Crystal	Space group	Case	Functional	Remark	Result	experimental value
Au2CaBaP2	P-3m1	-	LDA	doubtful: it includes the strain energy of another functional's geometry	formation energy -0.94 eV/atom	-
HgSbAs	R3m	-	WC	-	volume 24.1 Å³/atom	-
LuNaAs2O7	C2	on the lattice of NaScAs2O7	PBEsol	without LO-TO splitting	highest zone-center phonon frequency 917 cm-1	-
PdCo4Mn	P2/m	-	PBEsol	-	bulk modulus 193 GPa	-
ZnAuLa2	Pm	-	MACE-MPA-0 (machine-learned potential)	doubtful	shear modulus (Hill average) 11.44 GPa; Young's modulus (Hill average) 31.88 GPa; Poisson's ratio (Hill average) 0.394; longitudinal speed of sound in a polycrystal 2.839 km/s; transverse speed of sound in a polycrystal 1.189 km/s; elastic Debye temperature 132.3 K	-
Sr4B2O6BrCl	P3m1	-	HSE06	-	computed smallest direct gap 4.690 eV; hole mass (harmonic mean over directions) 1.422 m_e	-
TiW2Se4Te2	P3m1	-	HSE06	doubtful: it includes the strain energy of another functional's geometry	formation energy -0.57 eV/atom	-
AlCo2Si2	P-3m1	+2% biaxial strain in the (0001) plane	r2SCAN	-	volume 12.4 Å³/atom	-
CdBeO2	I-42d	at 6 GPa	HSE06	-	computed band gap 3.05 eV	-
NbTaK2O6	Imm2	+2% biaxial strain in the (010) plane	N12	-	mean electronic relative permittivity 4.864; long-wavelength refractive index (mean over directions) 2.205	KTa0.5Nb0.5O3 (alloy): refractive index 2.275 (film, at 488 nm)
PdSnSb2	Cmmm	-	r²SCAN+SOC	-	density of states within about 0.2 eV of the Fermi level 0.532 states/eV per atom; mean Fermi velocity 7.672 10⁵ m/s	-
La2NBi	P4/nmm	-	LDA	-	density of states within about 0.2 eV of the Fermi level 0.151 states/eV per atom	-
Si2CGe	P-4m2	-	PET-OMat-S (machine-learned potential)	-	volume 15.3 Å³/atom	-
AlInP2	P3m1	+3% biaxial strain in the (0001) plane	GFN1-xTB (tight binding)	-	energy relative to the unstrained cell 17.22 meV/atom; mean in-plane stress, positive in tension 3.710 GPa	-
indium monofluoride	P4/nmm	-	r²SCAN+rVV10	-	highest zone-centre vibration of the computed cell 270.0 cm⁻¹	-
hcp cadmium metal	-	-	SOGGA	-	resistivity times mean free path, ρλ (in the basal plane) 12.46 10⁻¹⁶ Ω m²; resistivity times mean free path, ρλ (along c) 10.81 10⁻¹⁶ Ω m²	-